{"compound": "amorphous InGaZnO4 (cooled at 270 K/ps)", "system": "Ga atom (neighbours O at 1.81, 1.87 and 1.92 Å; H at 1.62 Å; nearest metal Zn at 2.68 Å; 1.62 Å from the defect) at an O vacancy holding one H (charge -1; as H on metal; the missing O was bonded to 1 In, 1 Ga and 2 Zn; nearest metals Zn at 1.7 Å, Zn at 1.8 Å, Ga at 1.8 Å, In at 2.6 Å and Zn at 3.3 Å)", "method": "HSE06 ΔSCF on r2SCAN geometries", "remark": "not checked against measurements; a learned potential made the glass; it may ionize in a larger cell; metals trap two of the electrons, and in HSE06 such forms are almost never as stable as charge +1; without the cell's charged background, about 0.2 eV higher per unit of positive charge", "gallium 2p core-level binding energy minus its mean value in the film without defects [eV]": -0.25}